Within RPBE, 2-atom Mn nucleus on a Ru(0001) substrate (lowest-energy isomer identified, without surface reaction) (remark: the same calculation in r2SCAN+rVV10 missed its lab check) is found to have an energy gain per atom on clustering of isolated adatoms (positive if clustering is favorable) of 0.03 eV, an energy required to detach a single atom from the cluster onto the bare surface as an isolated adatom of 0.06 eV and an E_bind per atom, free-atom reference (positive = stable) of 3.08 eV.

the gas-phase dissociative ionization e⁻ + SiHMe → SiH⁺ + CH3 + 2 e⁻ was studied in ωB97M-V//ωB97X-D3(BJ) (remark: not checked against measurements), where its thermodynamic threshold energy at 0 K equals 10.92 eV.

Shear displacement of 1/6[11-2] across the (111) slip plane in Pt [Fm-3m, no. 225] (2% biaxial compressive strain in the plane) was studied in DFT (r2SCAN), where its magnitude of the slip vector equals 1.577 Å.

Within one-shot HSE06 on r2SCAN+rVV10 orbitals and geometries, a free-standing (010) slab of nonpolar orthorhombic (Pbcn) Hf0.5Zr0.5O2 with 6 cation layers (indexed with a = 4.9 Å, b = 5.7 Å, c = 5.2 Å, alternating Hf/Zr layers, coverage of 1 H2O per 26 Å² surface cell on each side) (remark: not checked against measurements) is found to have a bulk energy difference ΔE, parent phase minus monoclinic (P21/c) phase of 82.2 meV per cation.

the fcc Rh(111) / Al-terminated θ-CuAl2(110) junction (listed from the bottom up, matched at 3:1 surface cells, strained by up to 2.6%, close-packed rows parallel) was studied in DFT (r2SCAN) (remark: an idealized interface), where its σ_Bader(Rh, bottom) equals -8.5 e/nm² and its Q_Bader/A of the upper CuAl2 equals 8.5 e/nm².

Interstitial Co in wurtzite BeO [P63mc] was studied in DD-RSH-CAM (remark: the guest may have taken a host atom's site), where its closest cobalt–oxygen distance, charge state +2 equals 1.82 Å.

Within LAK on r2SCAN geometries, a Zn atom (neighbours O at 1.88, 1.97 and 2.01 Å; nearest metal Zn at 2.81 Å; 1.7 Å from the defect) at an O vacancy (charge +1; the missing O was bonded to 1 Ga and 3 Zn; nearest metals Zn at 1.6 Å, Zn at 1.7 Å, Zn at 2.4 Å, Ga at 3.1 Å and Ga at 3.3 Å) in amorphous oxide of Ga and Zn in the atomic ratio 1:1 (remark: not checked against measurements; a learned potential made the glass; the isotropic part lacks core polarization; this form is never the stable one in HSE06) is found to have an isotropic value of the ⁶⁷Zn hyperfine A tensor of 274 MHz, a smallest-magnitude ⁶⁷Zn A-tensor principal component of 261 MHz, a principal ⁶⁷Zn hyperfine coupling constant of intermediate magnitude of 264 MHz and a ⁶⁷Zn hyperfine coupling Azz (largest-magnitude principal value) of 298 MHz.

An O atom (bonded to 1 In and 2 Ga; to 1 In, 1 Ga and 1 Zn without the defect; 2.53 Å from the defect) at an O vacancy holding one H (charge -1; as H on metal; the missing O was bonded to 1 In, 2 Ga and 1 Zn; nearest metals Zn at 1.8 Å, Ga at 2.2 Å, Ga at 2.4 Å, In at 2.5 Å and Ga at 2.9 Å) in non-crystalline InGaZnO4 was studied in DFT (r2SCAN) (remark: not checked against measurements; a learned potential made the glass; it may ionize in a larger cell; metals trap two of the electrons, and in HSE06 such forms are almost never as stable as charge +1; includes a lasting rearrangement of the glass; without the cell's charged background, about 0.2 eV higher per unit of positive charge; with the core hole its sign may differ), where its ΔEB(O 1s, initial state) with respect to the pristine-film O average equals 0.40 eV and its change in the atom's initial-state O 1s binding energy on introducing the defect equals 0.67 eV.

(cyclopentadienyl)trimethoxohafnium adsorbed on a full inhibitor layer of bis(dimethylamino)dimethylsilane (bound by SiMe2(NMe2)2 + H* → SiC4H12N* + C2H7N; 2.1 per nm²), less one molecule per cell, on OH-terminated amorphous SiO2 (4.1 OH nm⁻²) (supercell area of 1.45 nm²) was studied in r2SCAN+rVV10 (remark: not checked against measurements; one patch of a glass that a learned potential made; the reference layer relaxed to a lower form; the slab has a lower form), where its adsorption energy of the intact molecule, negative when bound equals -0.89 eV.

Pt on Si's site at the Lomer edge dislocation in Si [Fd-3m] (Burgers vector 1/2⟨110⟩, line along ⟨110⟩, glide plane (001), core structure: 5/7 ring, one defect per 15.4 Å of line) was studied in dielectric-dependent r2SCAN hybrid on r2SCAN geometries (remark: the same calculation in r2SCAN missed its lab check; the crystal between the cell's cores is strongly sheared), where its Eb to the dislocation (q = 0, Eb > 0 attractive) equals 1.19 eV.

The reaction C6H11O* + H2O → C6H12O + OH* at a full inhibitor layer of 3-hexyne (bound by hexyne + H* → C6H11*; 3.0 per nm²) on hydroxylated (-111) surface of monoclinic ZrO2, with 4.5 bridging OH groups per nm² (10 Pa gas pressure, 1.33 nm² cell) was studied in transition-state theory on optB88-vdW//r2SCAN+rVV10 (remark: r2SCAN+rVV10 missed its lab check on layers' densities and losses), where its Arrhenius-form activation energy for release of the gaseous product from the surface at 250 °C equals 1.01 eV and its log10 k in s⁻¹ for the product desorption step at 250 °C equals 8.6.

the reaction 1/2 [RhCl(CO)2]2(g) + 1/10 Si2H6(g) → Rh(s) + 1/5 SiCl2(g) + 2 CO(g) + 3/5 HCl(g) was studied in ωB97M-V with measured sublimation enthalpies (remark: this method missed its lab check), where its reaction enthalpy at 298 K equals 0.47 eV.

Within rev-vdW-DF2//r2SCAN+rVV10, the etch step SF4(g) → F (on 1 Ti) + SF3 (on 1 O) (SF4 breaking its S-F bond) on clean rutile TiO2(110) surface (cell area 1.15 nm²) (remark: not checked against measurements; sensitive to the slab's thickness) is found to have a ΔE_ads before reaction (negative if bound) of -0.70 eV and an energy of the product relative to the separated reactants of -1.33 eV.

Within r2SCAN-D4//ωB97X-D3(BJ), the reactant complex of the gas-phase reaction HfCp2Cl2 + Si(OH)2(OSiH3)2 → Hf(OSi(OH)(OSiH3)2)Cp2Cl + HCl (singlet; second reactant: a molecular model of a geminal silanol; surface modeled: silica) (remark: not checked against measurements) is found to have a ΔH(298 K) relative to separated reactants of -38.7 kJ/mol.

Within hybrid DFT (HSE06), interstitial O in a stack of amorphous Al2O3 sandwiched between TaN(001) electrodes (distance to the outermost electrode plane 1.9 Å, interface 1, sheet density 8.0×10¹³ cm⁻²) (remark: one site in one model; not checked against measurements) is found to have a formation energy with EF at the electrode Fermi level, relative to O2 molecules of -5.05 eV.

Within DFT-PBEsol, a 2-atom Ta cluster on bare θ-TaN(0001), ending in Ta (lowest flat-lying form) is found to have a minimum Ta–Ta distance within the cluster of 2.42 Å, a nearest-neighbour distance to surface Ta of 2.54 Å, a Σq_Bader over the cluster atoms of -0.33 e, a μ_spin(cluster), Hirshfeld of 0.0 μB and an E_adh (vs. isolated cluster at its as-adsorbed geometry, positive if bound) of 11.00 eV.